Calculated properties

TiZr₂SiO₈ (C222) by HLE17 (remark: doubtful) -> mean electron mass 6.61 m_e
barium gold tin selenide BaAu₂SnSe₄ (I222) by DFT-HSE06 -> mean electron mass 0.36 m_e
KCaBN2 (I-4m2) by EV93 -> mean electron mass 0.56 m_e
silver tantalum oxide Ag₇TaO₆ (R3) by DFT-PBEsol -> mean electron mass 0.47 m_e
KHSe (R3m) by optPBE-vdW -> mean electron mass 0.34 m_e
rubidium sodium iridium oxide Rb₂NaIrO₆ (Fm3̄m) by DFT-PBEsol -> mean electron mass 0.95 m_e
strontium calcium selenide SrCa₂Se₃ (P3̄m1) by DFT (LDA) -> mean electron mass 0.36 m_e
Rb2AuAgS2 (C2/m) by optB88-vdW -> mean electron mass 0.36 m_e
Ge₄RuP₄ (P1) by vdW-DF2 (remark: doubtful) -> mean electron mass 0.26 m_e
SnGe₂Si₃N₈ (R3̄m) by DFT (LDA) -> mean electron mass 0.30 m_e
SnHfGe₂O₈ (C2/m) by DFT-PBEsol -> mean electron mass 0.28 m_e
Cs2K2Cd2Te3Se (C2) by optB88-vdW -> mean electron mass 0.13 m_e